First-principles data

According to LDA (VWN), a (101) film of V8Pt (about 11 Å thick ({310} on the underlying cubic axes), with Ta for the outermost V) has a calculated energy band gap of 0.00 eV.
At the DFT-PBEsol level, a (10-10) film of Ti$_2$Rh$_3$Cu (approx. thickness: 7 Å, orientation: {211} (parent cubic basis), substitution: Au for outermost Cu) shows a mean density of states in a window of roughly ±0.2 eV centred on E$_F$ of 0.759 states/eV per atom.
At the SOGGA level, FeGa (R-3m, no. 166) (remark: doubtful: it includes the strain energy of another functional's geometry) shows an E$_{form}$ of -0.20 eV per atom.
According to DFT-r2SCAN, a neutral chlorine monovacancy ($\mathrm{V_{Cl}}$) in CsZnInCl$_6$ (P312, no. 149) (supercell size: 27 atoms, reference: pure elements) (remark: doubtful: it includes the strain energy of another functional's geometry) has a formation energy of 2.94 eV.
According to PET-OMAD-S (machine-learned potential), the (001) surface of Zr4Al (I4/m) (4.2 Å film) has a surface energy σ of 1.40 J/m^2.
At the DFT-PBEsol level, a sheet of AsP shows an E$_{vac}$ − E$_{VBM}$ of 5.66 eV.
According to DFT (LDA), a neutral calcium monovacancy ($\mathrm{V_{Ca}}$) in CaAl$_2$Si$_2$ (P6$_3$/mmc, no. 194) (supercell of 30 atoms) has a mean density of states in a window of roughly ±0.4 eV centred on E$_F$ of 0.267 states/eV per atom.
At the DFT-r2SCAN level, a neutral N vacancy (site 3 of 3) in Hf2Zr3C2N3 (Cm) (30-atom cell) shows a mean density of states in a window of roughly ±0.4 eV centred on E$_F$ of 0.215 states/eV per atom.